1. Ti3SrBa2O9 in Pm, monoclinic, Sc_Ti (site 1 of 2), sublattice concentration 1/6: DFT (r2SCAN) substitutional energy 1.6 eV
2. MoTiTa2C2 in P3m1, trigonal, W_Ti, sublattice concentration 1/4: WC (remark: doubtful: it includes the strain energy of another functional's geometry) substitutional energy 0.4 eV
3. Pt2SSe2Te in Pm, monoclinic, Sb_Te, sublattice concentration 1/4: PET-OMat-S (machine-learned potential) (remark: doubtful: it includes the strain energy of another functional's geometry) substitutional energy 0.0 eV
4. Cu3Au-type Rh3Hf, Sc_Hf, sublattice concentration 1/8: revTPSS (remark: doubtful: it includes the strain energy of another functional's geometry) substitutional energy 0.8 eV